DFT results

- amorphous HfO2 with 6.7 OH per 100 Å² of surface, reaction O-[C3H9Si]* + Y(MeCp)3 → O-Y(MeCp)2* + [C3H9Si]MeCp (Y(MeCp)3 = tris(methylcyclopentadienyl)yttrium) at a full inhibitor layer of (dimethylamino)trimethylsilane (bound by SiMe3(NMe2) + H* → SiC3H9* + C2H7N; 2.5 per nm²), less one molecule per cell,, 1.19 nm² slab cell, gas phase at 10 Pa: transition-state theory on optB88-vdW//r2SCAN+rVV10 (remark: not checked against measurements; a higher saddle may lie on the way; a spectator ligand has slipped on or left its metal; one patch of a glass that a learned potential made; with estimated vibrations) log10 of the site-normalized net reaction rate in s⁻¹ at 150 °C, with competing channels neglected -29.8, log10 of the site-normalized net reaction rate in s⁻¹ at 250 °C, with competing channels neglected -24.1, log10 of the site-normalized net reaction rate in s⁻¹ at 350 °C, with competing channels neglected -20.8
- Cu(111) (clean surface), reaction Ru(PhEt)(Et-chd) → Ru(Et-chd)* + PhEt* (Ru(PhEt)(Et-chd) = (1-ethyl-1,4-cyclohexadiene)(ethylbenzene)ruthenium) at a full inhibitor layer of butanethiol (bound by BuSH → C4H9S* + ½ H2; 6.1 per nm²), less one molecule per cell,, 1.48 nm² slab cell, gas phase at 10 Pa: transition-state theory on r2SCAN+rVV10 (remark: not checked against measurements; a surface atom is drawn up, over an unknown barrier; from a constrained structure, not a true saddle; the final products' energy is unknown; the inhibitors move aside, over an unknown barrier; with estimated vibrations) log10 of the site-normalized net reaction rate in s⁻¹ at 150 °C, with competing channels neglected -38.5, log10 of the site-normalized net reaction rate in s⁻¹ at 250 °C, with competing channels neglected -31.4, log10 of the site-normalized net reaction rate in s⁻¹ at 350 °C, with competing channels neglected -26.5
- disordered RuO2 layer on Ru(0001), with 3.8 OH per nm² (a model of ruthenium's native oxide), bis(ethylcyclopentadienyl)ruthenium adsorbed on a full inhibitor layer of pyridine (bound by pyridine → pyridine*; 1.9 per nm²), 1.57 nm² cell: rev-vdW-DF2//r2SCAN+rVV10 (remark: not checked against measurements; its electronic state is in doubt; one patch of a glass that a learned potential made; the reference layer relaxed to a lower form) E_ads of the molecule (negative = bound) -0.95 eV
- α-cristobalite SiO2(101) with 4.9 Si-H per nm², tetrakis(ethylmethylamido)hafnium adsorbed, 1.63 nm² cell: transition-state theory on optB88-vdW//r2SCAN+rVV10 (remark: not checked against measurements) log10(k_des/s⁻¹) for molecular desorption at 150 °C 8.7, log10(k_des/s⁻¹) for molecular desorption at 250 °C 10.6, log10(k_des/s⁻¹) for molecular desorption at 350 °C 11.9, log10(k_des/s⁻¹) for molecular desorption at 450 °C 12.8